When Rh(CH2CHCH2)2* → Rh(CH2CHCH2)(CH2CHCH)* + H* on Rh(111) is calculated with RPBE//rev-vdW-DF2 (remark: this method puts whole depositions too far uphill), the reaction energy E_rxn, non-interacting separate adsorbates is -0.34 eV.
When the reaction O-H* + MoO2Cl2 → O-MoO2Cl* + HCl at a full inhibitor layer of (dimethylamino)trimethylsilane (bound by SiMe3(NMe2) + H* → SiC3H9* + C2H7N; 2.7 per nm²), less one molecule per cell, on amorphous MoO3 with 4.1 OH/nm² (model of the native oxide on Mo) (1.46 nm² surface unit cell) is calculated with HSE06-D3(BJ)//r2SCAN+rVV10 (remark: not checked against measurements; a structure isn't fully relaxed; one patch of a glass that a learned potential made), the reaction energy between isolated reactants and isolated products is -0.04 eV.
When decomposition of adsorbed CHCN to adsorbed CH and adsorbed CN on the Cu(111) surface is calculated with RPBE//rev-vdW-DF2 (remark: not checked against measurements), the reaction energy E_rxn, non-interacting separate adsorbates is 0.48 eV.
When the reaction Si(CH3)2(N(CH3)2)* → Si(CH3)(N(CH3)2)* + CH3* on Mo(110) is calculated with optB88-vdW//rev-vdW-DF2 (remark: not checked against measurements), the reaction energy E_rxn, non-interacting separate adsorbates is -0.31 eV.